Compound  System  Theory  Remark  Zn 1s XPS binding energy shift (initial-state approximation) referenced to the mean of all Zn sites in the defect-free film [eV]  Zn 1s binding energy shift in the initial-state approximation, relative to the same atom without the defect [eV]
a-InZnO (In:Zn = 1:2)  Zn atom (bonded to 4 O; 3.19 Å from the defect) at an O vacancy with one H 2.5 Å away (charge -1; as H on metal; the missing O was bonded to 1 In and 3 Zn; the metals nearest to the vacant site are In at 1.6 Å, Zn at 1.8 Å, Zn at 1.8 Å, Zn at 2.1 Å and In at 3.4 Å)  DFT-r2SCAN  not checked against measurements; a learned potential made the glass; it may ionize in a larger cell; metals trap two of the electrons, and in HSE06 such forms are almost never as stable as charge +1; without the cell's charged background, about 0.2 eV higher per unit of positive charge; with the core hole its sign may differ  0.08  -0.14